Computed values

## complex of one Al impurity and an adjacent vacancy (CN = 4 vacant site) in polar-phase HfO2 with Δμ(O) = −3 eV
HSE06 results
remark: Fermi level 2 eV below the conduction edge
formation energy (E_form): 4.00 eV

## 4-fold coordinated vacancy with a neighboring La atom in ZrO2 at a relative chemical potential Δμ(O) of −4.15 eV
VASP (PBEsol, Makov-Payne) results
remark: Fermi level 2 eV below the conduction edge
formation energy (E_form): 1.82 eV